Simulation summary

- AgPbSeF (P4/nmm), (100) slab, thickness t = 12.3 Å: HISS IP 5.5 eV
- ZrSi₂O₆ (C2/c), (001) slab, thickness t = 7.6 Å: r2SCAN+rVV10 calculated energy band gap 4.1 eV
- Sc₂InN (Cmcm), (001) slab, thickness t = 11.2 Å: DFT (PBEsol) electronic density of states near the Fermi level (within about 0.2 eV) 0.594 states/eV per atom
- Pt₄Ag (I4/m), (100) slab, thickness t = 9.4 Å: r2SCAN+rVV10 calculated energy band gap 0.0 eV
- hP16-WB₃, neutral tungsten-site vacancy (V_{W}) (site 1 of 2), 48-atom host supercell: hybrid DFT (HSE06) electronic density of states near the Fermi level (within about 0.4 eV) 0.216 states/eV per atom
- NiAs-type BaO (P6₃/mmc), gadolinium-for-barium substitution (Gd_{Ba}), sublattice concentration 1/18: DFT (PBEsol) a 3.727 Å, unit-cell edge length c 6.493 Å, average of the 6 shortest interatomic distances from the doping site 2.385 Å, ΔV_atom/V_atom -1.708 %
- Cd₂ZnS₃ (Pmn2₁), (100) slab, thickness t = 8.0 Å: hybrid DFT (HSE06) surface energy per unit area 0.4 J/m^2
- Zn₂SnGeN₄ (I-4): TASK calculated largest spacing between adjacent energy levels near the Fermi level 1.668 eV, calculated energy gap between occupied and unoccupied states 1.668 eV
- Sc3SeS2 (Immm): r2SCAN+SOC formation energy -2.0 eV atom⁻¹
- Mg₂Sc₂Co (I4/mmm): hybrid DFT (HSE06) (remark: doubtful: it includes the strain energy of another functional's geometry) formation energy -0.3 eV atom⁻¹
- La₃Co (Pnma): DFT (PBEsol) mean atomic volume 28 Å³ per atom
- perovskite ScVO₃: DFT (PBEsol) calculated energy band gap 0.0 eV
- SrTaIr (P4/nmm), (100) slab, thickness t = 4.5 Å: DFT (PBEsol) (remark: doubtful) electronic density of states near the Fermi level (within about 0.2 eV) 1.270 states/eV per atom
- Ti₄VN₄ (I4/m), (001) slab, thickness t = 6.3 Å: TM electronic density of states near the Fermi level (within about 0.2 eV) 0.472 states/eV per atom, spin polarization around the Fermi energy 18.67 %, largest on-site spin moment 1.224 μB
- CsKNa2Se2 (P21/m): DFT (PBEsol) hole effective mass (harmonic mean over directions) 1.147 m_e
- VAl₅ (P6₃22), (10-10) slab, thickness t = 8.4 Å: MACE-MPA-0 (machine-learned potential) surface energy per unit area 1.6 J/m^2